Calculated properties

ωB97X-D3(BJ) run on gaseous Mo(CO)5(NMe3), name: pentacarbonyl(trimethylamine)molybdenum finished: maximum C–Mo–N valence angle = 178 degrees